Simulation summary

Crystal & Functional & Binding energy [eV] & Log10 of the threshold drift in mV & Log10 of the gate leakage in A/cm² & Log10 of the telegraph noise in µV \\
\hline
gate stack of 3.2 nm HfO2 on 1.6 nm SiO2 with isolated Zr dopants in the HfO2 & VASP (PBEsol, Makov-Payne) & 0.000 & -0.389 & -4.89 & 2.29 \\